When SnGe3Se3Te [Pm, #6] is calculated with rev-vdW-DF2 (remark: without LO-TO splitting), the top zone-centre optical mode is 207 1/cm.
When MgZnAl4O8 [F-43m] (-3% uniaxial strain along [001], other dimensions held) is calculated with PBE, the E_strained − E_unstrained is 7.892 meV per atom and the longitudinal stress in uniaxial tension (+) or compression (−) is -8.309 GPa.
When CdTiBi2 [R-3m] is calculated with LDA, the density of states within about 0.2 eV of the Fermi energy is 0.733 states/eV per atom and the avg. Fermi velocity vF is 4.863 10⁵ m/s.
We ran WC on CaPbF4 [P4/mmm, #123] and found that its orientationally averaged effective hole mass (harmonic average) is 2.417 m₀.
When cubic Laves phase MgZn2 is calculated with WC, the density of states within about 0.2 eV of the Fermi energy is 0.239 states/eV per atom.
When unstrained BaTiO3 (tetragonal, P4mm) is measured, the smallest direct gap is 3.05 eV (single crystal, 298 K, from k^2 extrapolation, optical absorption edge). When tetragonal BaTiO3 [P4mm] (-0.5% biaxial strain in the (100) plane) is calculated with PBEsol, the calculated direct band gap is 2.184 eV.
Measurements on Pt3Cd (Pm-3m) find a = 3.977 Å (α', ordered Cu3Au type). When Pt3Cd [Pm-3m, #221] is calculated with r2SCAN, the ρ is 17.93 g cm⁻³, the average nearest-neighbor distance is 2.837 Å, the cell parameter a is 4.012 Å and the average of the 12 shortest interatomic distances from the Cd site is 2.837 Å.
We ran HSE06@PBE on CsAlMo2O8 [P-3m1, #164] and found that its calculated Eg is 5.74 eV.